DFT results

We ran rev-vdW-DF2 on SiH2I adsorbed on Si-terminated CoSi2(111) precovered with 9.0 Cl per nm² (slab cell with a surface area of 1.12 nm²) (remark: the surface itself rearranges; the layer rearranges into a higher form than its reference, and a lower one may exist; may include a further rebuilding of the surface) and found that its shortest Si-Co distance (adsorbate Si, surface Co) is 2.36 angstrom, its nearest-neighbor distance from adsorbate Si to surface Si is 2.90 angstrom, its Si–H bond distance in the adsorbate is 1.48 angstrom and its Si–I bond distance in the adsorbate is 2.55 angstrom.